DFT results

K2TlAsCl6 (space group R3)
functional: AK13
reciprocal of the direction-averaged inverse hole effective mass: 0.546 m_0

orthorhombic Hg3 Mg1 Se1 Te3 (space group Pmm2)
functional: r²SCAN
ΔE_f: -0.41 eV/atom

rhombohedral Cs1 F6 I1 (space group R-3)
functional: GGA-PBEsol
static relative permittivity: 7.8

tetragonal Co1 Si1 Y1 (space group P4/nmm)
functional: optB88-vdW
computed VBM–CBM gap: 0.00 eV